First-principles data

KMo3O8 (C2/c) was studied in r2SCAN+U (remark: with a gain too small to trust), where its spin-spiral rotation angle per unit length equals 166 ° per nm, its real-space periodicity of the spiral magnetic order equals 22 Å and its deviation from collinearity of the nearest mutually rotated spins in the spin spiral equals 85 deg.
GdAsO3 (P63/mmc) was studied in r²SCAN (remark: with a gain too small to trust), where its spin-spiral rotation angle per unit length equals 651 ° per nm, its real-space periodicity of the spiral magnetic order equals 6 Å and its deviation from collinearity of the nearest mutually rotated spins in the spin spiral equals 60 deg.
Within r2SCAN+U, NaCu2O2 (C2/m) is found to have a spin-spiral rotation angle per unit length of 218 ° per nm, a real-space periodicity of the spiral magnetic order of 17 Å and a deviation from collinearity of the nearest mutually rotated spins in the spin spiral of 64 deg.
SrFeO2 (Cmcm) was studied in r²SCAN (remark: with a gain too small to trust), where its spin-spiral rotation angle per unit length equals 660 ° per nm, its real-space periodicity of the spiral magnetic order equals 5 Å and its deviation from collinearity of the nearest mutually rotated spins in the spin spiral equals 86 deg.
Rb7Li5Cd3Mn2Fe2S14 (Cm) was studied in r2SCAN+rVV10, where its spin-spiral rotation angle per unit length equals 378 ° per nm, its real-space periodicity of the spiral magnetic order equals 10 Å and its deviation from collinearity of the nearest mutually rotated spins in the spin spiral equals 76 deg.
Within r2SCAN+U, orthorhombic LiCuVO4 (remark: with a gain too small to trust) is found to have a spin-spiral rotation angle per unit length of 250 ° per nm, a real-space periodicity of the spiral magnetic order of 14 Å and a deviation from collinearity of the nearest mutually rotated spins in the spin spiral of 72 deg.